{"compound": "CsKIn2I4 (cesium potassium indium iodide)", "space_group": "P2/m", "system": "neutral In vacancy defect (Vac_In) (site 2 of 2), 32-atom cell, from the pure elements", "method": "N12", "remark": "doubtful: it includes the strain energy of another functional's geometry", "formation enthalpy [eV]": 0.96}
{"compound": "LaTiAlGe2 (lanthanum titanium aluminum germanide)", "space_group": "I-4m2", "system": "neutral Ti antisite on the Al site (Ti_Al), 25-atom cell", "method": "DFT-r2SCAN", "mean radial displacement of the defect's first coordination shell (positive outward) [Å]": -0.003, "maximum host-atom displacement [Å]": 0.043}
{"compound": "Ge3SSe4Sn2", "space_group": "Cm", "system": "neutral Ge vacancy defect (Vac_Ge) (site 2 of 3), 30-atom cell, from the pure elements", "method": "MACE-MPA-0 (machine-learned potential)", "formation enthalpy [eV]": -0.09}
{"compound": "WMo2VTe8 (tungsten molybdenum vanadium telluride)", "space_group": "P-6m2", "method": "r2SCAN+rVV10", "cell length a [Å]": 3.556, "c lattice constant [Å]": 28.24}
{"compound": "intermetallic Sc2Ag3", "space_group": "I4/mmm", "method": "DFT-r2SCAN", "E_form [eV per atom]": -0.28}
{"compound": "intermetallic La2CuZn4Ga3", "space_group": "P-4m2", "method": "DFT-PBEsol", "near-Fermi-level density of states (DOS, window half-width ≈ 0.4 eV) [states/eV per atom]": 0.467}
{"compound": "B6P5As", "space_group": "Cm", "method": "DSH", "calculated largest energy gap near the Fermi level [eV]": 1.905, "calculated E_LUMO − E_HOMO [eV]": 1.905}
{"compound": "ScInTe2 (scandium indium telluride)", "space_group": "R3m", "system": "As substituting for Te (As_Te) (site 1 of 2), 1 in 14", "method": "DFT-PBEsol", "ΔE_sub [eV]": 0.68}
{"compound": "Y6P5As", "space_group": "C2/m", "system": "(010) surface, 17.9 Å film", "method": "r2SCAN+SOC", "near-Fermi-level density of states (DOS, window half-width ≈ 0.2 eV) [states/eV per atom]": 0.138}
{"compound": "Ti2Nb2CN3", "space_group": "P4mm", "system": "(110) surface, 10.8 Å film", "method": "N12", "electron work function [eV]": 2.98}
{"compound": "Cu4MnTe4 (copper manganese telluride)", "space_group": "I-42m", "system": "(001) face, 17.7 Å film", "method": "DFT-r2SCAN", "remark": "doubtful: it includes the strain energy of another functional's geometry", "surface energy σ [J/m²]": 0.52}
{"compound": "Hf3Au2CuAl3", "space_group": "P-62m", "system": "(10-10) surface, 5.8 Å film", "method": "DFT-PBEsol", "near-Fermi-level density of states (DOS, window half-width ≈ 0.2 eV) [states/eV per atom]": 0.888}
{"compound": "Mo5Ge3", "space_group": "C2/c", "system": "Zn substituting for Ge (next to 10 Mo), 1 in 12", "method": "DFT-r2SCAN", "near-Fermi-level density of states (DOS, window half-width ≈ 0.4 eV) [states/eV per atom]": 0.573}
{"compound": "MgCdZn2Te4 (magnesium cadmium zinc telluride)", "space_group": "R3m", "method": "TM", "calculated largest energy gap near the Fermi level [eV]": 1.165, "calculated E_LUMO − E_HOMO [eV]": 1.165}
{"compound": "ScNbPt2Sn2", "space_group": "Pmn21", "system": "neutral Sn-on-Pt antisite (next to 1 Nb, 3 Sc and 4 Sn), 24-atom cell, from the pure elements", "method": "DFT-PBEsol", "formation enthalpy [eV]": 5.16}
{"compound": "intermetallic TaCo2Al", "space_group": "Fm-3m", "system": "Ni substituting for Co (Ni_Co), 1 in 16", "method": "DFT-HSE06", "ΔE_sub [eV]": -0.26}
{"compound": "BeCdSSe", "space_group": "P3m1", "method": "DFT-HSE06", "E_form [eV per atom]": -0.71}
{"compound": "Ta4ZnGaC2 (tantalum zinc gallium carbide)", "space_group": "P-6m2", "system": "(11-20) face, 6.2 Å film", "method": "HISS+SOC", "remark": "doubtful: it includes the strain energy of another functional's geometry", "surface energy σ [J/m²]": 2.91}
{"compound": "SnBi2PbO6 (tin bismuth lead oxide)", "space_group": "R3", "method": "rMS-RPBEl", "remark": "doubtful: it includes the strain energy of another functional's geometry", "E_form [eV per atom]": -1.06}
{"compound": "Ag4Zn2Al", "space_group": "Cmmm", "method": "HSE12s", "remark": "doubtful", "near-Fermi-level density of states (DOS, window half-width ≈ 0.4 eV) [states/eV per atom]": 0.240}
{"compound": "intermetallic Y2Pt3Cu", "space_group": "P63/mmc", "method": "SevenNet-l3i5 (machine-learned potential)", "Hill-averaged shear modulus GH [GPa]": 37.62, "Young's modulus (Voigt–Reuss–Hill average) [GPa]": 103.4, "elastic tensor component C11 [GPa]": 202.4, "elastic tensor component C12 [GPa]": 110.7, "elastic tensor component C13 [GPa]": 98.02, "elastic tensor component C33 [GPa]": 218.1}
{"compound": "Au5Ag", "space_group": "P4/mmm", "system": "neutral Au vacancy (site 3 of 3), 24-atom cell, Ag-rich", "method": "r2SCAN-L", "remark": "doubtful: it includes the strain energy of another functional's geometry", "formation enthalpy [eV]": 0.41}
{"compound": "intermetallic Hf3TiBi4", "space_group": "Pmmn", "system": "neutral Bi antisite on the Ti site (Bi_Ti), 32-atom cell, from the pure elements", "method": "OFR2", "remark": "doubtful: it includes the strain energy of another functional's geometry", "formation enthalpy [eV]": 1.52}
{"compound": "intermetallic LaYRuPd", "space_group": "F-43m", "method": "DFT-PBEsol", "min. optical phonon freq. at Γ (imag. as negative) [cm⁻¹]": 68.40}
{"compound": "intermetallic Mg2La3In4", "space_group": "C2/m", "system": "(001) face, 17.2 Å film", "method": "DFT-HSE06", "near-Fermi-level density of states (DOS, window half-width ≈ 0.2 eV) [states/eV per atom]": 0.517}
{"compound": "intermetallic TiRu5Al4", "space_group": "P4/mmm", "system": "neutral Al vacancy defect (Vac_Al) (site 2 of 2), 40-atom cell", "method": "r2SCAN+SOC", "near-Fermi-level density of states (DOS, window half-width ≈ 0.4 eV) [states/eV per atom]": 0.731}
{"compound": "intermetallic TaNb6", "space_group": "I4/mmm", "system": "(100) face, 4.9 Å film", "method": "DFT-r2SCAN", "near-Fermi-level density of states (DOS, window half-width ≈ 0.2 eV) [states/eV per atom]": 0.858}
{"compound": "intermetallic Mg3RhZn8", "space_group": "R3m", "system": "Sn substituting for Zn (Sn_Zn) (site 3 of 4), 12.5% Sn", "method": "DFT-PBEsol", "remark": "doubtful", "near-Fermi-level density of states (DOS, window half-width ≈ 0.4 eV) [states/eV per atom]": 0.304}
{"compound": "In2Ga2TeS3", "space_group": "Fmm2", "method": "DFT-PBEsol", "calculated bandgap [eV]": 0.00}
{"compound": "MgLa14Bi", "space_group": "P4/mmm", "system": "neutral Mg-on-La antisite (site 5 of 5), 32-atom cell, from the pure elements", "method": "DFT-PBEsol", "formation enthalpy [eV]": 0.13}
{"compound": "corundum-type Ga2O3", "system": "(11-20) face, 10.0 Å film", "method": "r2SCAN+rVV10", "calculated bandgap [eV]": 2.20, "measured": "bulk Ga2O3 (α, corundum, R-3c): band gap 5.1 eV"}
{"compound": "Fe5Ni6Ge (iron nickel germanide)", "system": "thin (001)-oriented layer, about 10 Å thick (on the ordered crystal's own axes), with Mn for the outermost Fe", "method": "DFT-r2SCAN", "net magnetization [Bohr magnetons per atom]": 1.71}